Computed values

the study of a molecule's splitting in DFT (r²SCAN, on a path from the gas that only a learned potential relaxed) run on AuCu3-type YPd3(111) (remark: on (111)) finished: energy barrier for dissociating gaseous H2S on the surface (r²SCAN) = 0.00 eV
r²SCAN run on lithium copper iron oxide Li3CuFe2O6 (C2/m) finished: maximum on-site magnetic moment = 3.88 μ_B, saturation magnetization = 0.00 T, magnetic energy difference ΔE = E_other − EFM (lowest-energy other order) = -23 meV per magnetic atom
r²SCAN run on magnesium zinc telluride Mg3ZnTe4 (Pmn2_1), (110) slab finished: surface energy = 0.32 J/m²
r²SCAN run on YB12 (Fm-3m), (100) surface finished: surface energy = 2.72 J/m²
r²SCAN run on Hg5Se4S (R3m) finished: theoretical density = 7.79 g/cc, ΔE vs. competing phases = 16 meV atom⁻¹, E_coh per atom = 1.77 eV atom⁻¹, DOS at EF = 0.01 per eV per atom
DD-r²SCANH run on gugiaite (Ca2BeSi2O7) finished: bandgap difference (lowest direct − fundamental, DD-r2SCANH) = 0.28 eV
r²SCAN run on titanium tin oxide TiSn4O10 (P4_2/mnm), neutral vacancy on the oxygen sublattice finished: change in net spin moment caused by a single vacancy = 0.00 μ_B
r²SCAN+rVV10 run on AgCuHgSnSe4(101) (I-4) finished: surface energy = 0.44 J/m²
r²SCAN run on calcium gallium arsenide Ca3GaAs3 (Pnma), (100) slab finished: surface energy = 0.53 J/m²
HSE run on ScInTe3 (Cmc21) finished: E_f = -0.93 eV atom⁻¹
r²SCAN run on W-Ni compound WNi3 (I4/mmm) finished: E_f = -0.04 eV atom⁻¹
r²SCAN run on lithium copper cobalt oxide Li2CuCo2O6 (C2/m) finished: average volume per atom = 8.9 A^3/atom
r²SCAN+rVV10 run on chalcopyrite copper aluminium diselenide finished: surface energy weighted by Wulff facet area fractions = 0.635 J/m², percentage area of the main crystallographic form in the equilibrium habit = 39 %, flatness of the equilibrium crystal shape = 1, elongation of the crystal's equilibrium form = 1.23, degree of sphericity of the equilibrium crystal habit = 0.92, formation energy at a particle size of 5 nm = -0.627 eV atom⁻¹
r²SCAN run on Hf-Au-Al compound HfAuAl (P-6m2) finished: bulk elastic modulus = 146 GPa
TASK run on Sc3AsTe3 (I4_132) finished: computed min. direct gap minus Eg (TASK mGGA) = 0.00 eV
r²SCAN, against HSE06's band edges run on cubic pyrochlore scandium digermanate, aluminum interstitial finished: deepest defect transition level, from the nearer of the VBM and CBM = 1.42 eV
r²SCAN run on Ir-In compound IrIn (C2/m) finished: modulus of elasticity in shear = 63 GPa, E = 169 GPa
r²SCAN, against HSE06's band edges run on lanthanum tungsten oxide La6WO12 (R-3), magnesium interstitial finished: deepest defect transition level, from the nearer of the VBM and CBM = 1.10 eV
r²SCAN run on Au-Tl-Bi compound Au2TlBi2 (C2/m) finished: bulk elastic modulus = 48 GPa
r²SCAN run on titanium tantalum carbide Ti2TaC3 (Immm), (010) slab finished: work function = 3.86 eV
r²SCAN+rVV10 run on Cu2MgTe2 (R-3m), no spin finished: computed minimum vertical gap between the valence and conduction bands = 1.25 eV
a hydrogen-like model (on r²SCAN's band mass) run on Sc2Se3 (Fddd), interstitial Sn (remark: a hydrogen-like estimate) finished: donor energy level below the bottom of the conduction band = 0.02 eV, deepest defect transition level, from the nearer of the VBM and CBM = 0.06 eV
GGA-PBEsol run on Hf-In compound Hf3In4 (P4/mbm) finished: magnetic moment = 0.00 μB/atom
evGW0 from r²SCAN run on magnesium cadmium telluride MgCd3Te4 (P-43m) finished: minimum direct band gap (evGW0) = 2.42 eV